Simulation summary

Mg3ZnTe4 [P-43m]
functional: DFT-r2SCAN
density: 4.15 g/cm³
energy above competing phases: 15 meV/atom
cohesive energy: 2.88 eV/atom

Fe6AlGe [P4/mmm]
functional: DFT-r2SCAN
density: 7.88 g/cm³
cohesive energy: 4.46 eV/atom

Cd₂Mg₂SeTe₃ [Cm]
functional: r2SCAN+rVV10
net magnetic moment: 0.00 μB per atom

CaPt₃Si₂(101) surface [C2/m]
functional: DFT-r2SCAN
work function: 4.11 eV